DFT results

Calculations on GaTaO4 (space group Cmmm, No. 65) (+3% uniaxial deformation along [010], cell otherwise fixed) with MS2 yield an energy relative to the unstrained structure of 7.464 meV per atom and an applied uniaxial stress (σ > 0 for tension) of 6.505 GPa.

With DFT (r2SCAN), we obtain for Pb4CdSTe4 (space group R3m, No. 160) (sheared by +2.4% between the [11-20] and [1-100] axes) an energy relative to the unstrained structure of 0.751 meV per atom and a shear stress of 0.315 GPa.

Calculations on CdSiBi2 (space group I-42d, No. 122) (uniaxially strained by +2% along [100]) with DFT (r2SCAN) yield an energy relative to the unstrained structure of 1.471 meV per atom and an applied uniaxial stress (σ > 0 for tension) of 0.715 GPa.

Calculations on Ga2BP3 (space group P3m1, No. 156) ((0001) plane strained biaxially by -1.5%) with DFT (r2SCAN) yield an energy relative to the unstrained structure of 5.781 meV per atom and an avg. in-plane stress (+ = tension) of -3.614 GPa.

With PET-OMAD-S (machine-learned potential), we obtain for Ga2AlPAs2 (space group I-4m2) (-0.8% biaxial strain in the (001) plane) an energy relative to the unstrained structure of 0.909 meV per atom and an avg. in-plane stress (+ = tension) of -0.842 GPa.

Calculations on α-TeO2 ((110) plane strained biaxially by -1%) with DFT (PBEsol) yield an energy relative to the unstrained structure of 1.355 meV per atom and an avg. in-plane stress (+ = tension) of -1.556 GPa.

Calculations on TiAuIn (space group F-43m, No. 216) ((001) plane strained biaxially by +3%) with DFT-LDA yield an energy relative to the unstrained structure of 16.21 meV per atom and an avg. in-plane stress (+ = tension) of 4.644 GPa.

Calculations on KBiO2 (space group C2/c) (+1% biaxial strain in the (010) plane) with DFT (PBEsol) yield an energy relative to the unstrained structure of 1.129 meV per atom and an avg. in-plane stress (+ = tension) of 0.958 GPa.

With DFT-LDA, we obtain for chalcopyrite CuBSe2 ((100) plane strained biaxially by -4.5%) an energy relative to the unstrained structure of 33.81 meV per atom and an avg. in-plane stress (+ = tension) of -7.562 GPa.

Calculations on Nb4AsP3 (space group Pmm2) (-4.5% biaxial strain in the (001) plane) with PET-MAD-S 1.6 (machine-learned potential) yield an energy relative to the unstrained structure of 70.45 meV per atom and an avg. in-plane stress (+ = tension) of -16.45 GPa.

Calculations on Zr3N4 (space group R-3m, No. 166) ((0001) plane strained biaxially by +0.8%) with PET-OMAD-S (machine-learned potential) yield an energy relative to the unstrained structure of 2.306 meV per atom and an avg. in-plane stress (+ = tension) of 3.735 GPa.

With r2SCAN+SOC, we obtain for Pb2Sn2SeTe3 (space group R3m) (+0.5% biaxial strain in the (0001) plane) an energy relative to the unstrained structure of 0.322 meV per atom and an avg. in-plane stress (+ = tension) of 0.310 GPa.

Calculations on Sr2AgAuO4 (space group C2/m, No. 12) ((100) plane strained biaxially by -0.5%) with DFT (PBEsol) yield an energy relative to the unstrained structure of 0.310 meV per atom and an avg. in-plane stress (+ = tension) of -0.648 GPa.

With DFT (r2SCAN), we obtain for Cu4Zn2Si2Se5S3 (space group P1, No. 1) (sheared by +4.5% between the [001] and [100] axes) an energy relative to the unstrained structure of 3.625 meV per atom and a shear stress of 1.296 GPa.

Calculations on hexagonal CdTe ((11-20) plane strained biaxially by +2%) with Stillinger-Weber (force field) yield an energy relative to the unstrained structure of 4.609 meV per atom and an avg. in-plane stress (+ = tension) of 1.056 GPa.

Calculations on Nb4Mn (space group I4/m, No. 87) ((001) plane strained biaxially by +1%) with PET-MAD-S 1.6 (machine-learned potential) yield an energy relative to the unstrained structure of 3.364 meV per atom and an avg. in-plane stress (+ = tension) of 3.117 GPa.

With DFT (PBEsol), we obtain for Ag2TlBiCl6 (space group R3, No. 146) ((0001) plane strained biaxially by +3%) an energy relative to the unstrained structure of 4.195 meV per atom and an avg. in-plane stress (+ = tension) of 0.849 GPa.

Calculations on BeSe (space group P4_2/mnm, No. 136) (uniaxially strained by +1% along [001]) with SCAN yield an energy relative to the unstrained structure of 0.794 meV per atom and an applied uniaxial stress (σ > 0 for tension) of 1.433 GPa.

With PET-MAD-S 1.6 (machine-learned potential), we obtain for Ba6Sr2MgCa3 (space group Imm2, No. 44) (uniaxially strained by +1.5% along [100]) an energy relative to the unstrained structure of 0.526 meV per atom and an applied uniaxial stress (σ > 0 for tension) of 0.220 GPa.

With SevenNet-0 (machine-learned potential), we obtain for La6As3P (space group Cm, No. 8) (uniaxially strained by +0.5% along [100]) an energy relative to the unstrained structure of 0.071 meV per atom and an applied uniaxial stress (σ > 0 for tension) of 0.141 GPa.

With PET-MAD-S 1.6 (machine-learned potential), we obtain for geikielite (MgTiO3) (uniaxially strained by -4.5% along [0001]) an energy relative to the unstrained structure of 16.44 meV per atom and an applied uniaxial stress (σ > 0 for tension) of -11.51 GPa.

Calculations on GeSiC (space group P3m1, No. 156) (uniaxially strained by -3% along [0001]) with DFT (PBEsol) (remark: doubtful) yield an energy relative to the unstrained structure of 9.070 meV per atom.

Calculations on TaIr5 (space group Cmmm, No. 65) ((001) plane strained biaxially by +0.75%) with SevenNet-0 (machine-learned potential) yield an energy relative to the unstrained structure of 1.443 meV per atom and an avg. in-plane stress (+ = tension) of 2.033 GPa.

Calculations on ZrGeO4 (space group I41/a) (+1.5% biaxial strain in the (001) plane, other dimensions held) with DFT (r2SCAN) yield an energy relative to the unstrained structure of 8.527 meV per atom and an avg. in-plane stress (+ = tension) of 8.415 GPa.